{"formula": "methylated amorphous SiO2 (a model of SiOCH), with 2.8 Si-CH3 and 1.4 OH per nm²", "case": "reaction O-H* + MoCl5 → O-MoCl4* + HCl at a full inhibitor layer of butylphosphonic acid (bound by BuPO3H2 + OH* → PC4H10O3* + H2O; 0.7 per nm²), 1.45 nm² cell", "xc": "r2SCAN+rVV10", "remark": "one patch of a glass that a learned potential made; the slab may have a lower form", "d(H–Cl) of the reacting pair at the TS [angstrom]": 1.47, "d(Mo–O) of the reacting pair at the TS [angstrom]": 2.01, "d(O–H) of the reacting pair at the TS [angstrom]": 1.33, "d(Mo–Cl) of the reacting pair at the TS [angstrom]": 2.64}
{"formula": "amorphous In-Ga-Zn oxide (In:Ga:Zn = 5:1:3)", "case": "In atom (with a share of the trapped electrons; neighbours O at 2.18, 2.19, 2.28, 2.31 and 2.52 Å; nearest metal In at 2.91 Å; 1.89 Å from the defect) at an O vacancy holding one H (charge -1; as H on metal; the missing O was bonded to 2 In, 1 Ga and 1 Zn; nearest metals In at 1.8 Å, In at 1.9 Å, In at 2.7 Å, In at 3.3 Å and Ga at 3.6 Å)", "xc": "r²SCAN", "remark": "such values missed their lab check, which had only other elements; a learned potential made the glass; it may ionize in a larger cell; metals trap two of the electrons, and in HSE06 such forms are almost never as stable as charge +1; the sign means little, as η is near 1", "C_Q(¹¹⁵In) [MHz]": -232, "asymmetry parameter η of the electric field gradient tensor": 0.95}
{"formula": "second transition state for Si–O bond breaking in SiO2 etching by liquid water (cluster model Si(OSiH3)2Cl-OSiH3)", "case": "3 further explicit waters, in pure water, associative path; at this point: H transfer", "xc": "B3LYP-D4/C-PCM", "internuclear distance of the scissile Si–O bond to the leaving group [angstrom]": 1.722, "imag. freq. (abs. value) [cm^-1]": 478}
{"formula": "gas-phase reaction [AlCl2(OiPr)]2 → 2 AlCl2(OiPr)", "xc": "a collision-limit estimate on PBE0-D3(BJ)", "remark": "not checked against measurements", "common logarithm of an upper bound on the high-pressure-limit rate constant in s⁻¹ at 200 °C": -13.0, "common logarithm of an upper bound on the high-pressure-limit rate constant in s⁻¹ at 300 °C": -7.1, "common logarithm of an upper bound on the high-pressure-limit rate constant in s⁻¹ at 400 °C": -2.9}